DFT results

When MgCdZn2Se4 [No. 6] is calculated with DFT (PBEsol) (remark: doubtful: it includes the strain energy of another functional's geometry), the CdZnSe2–MgZnSe2 mixing energy (P3m1 endmembers as reference) is -0.355 meV/atom.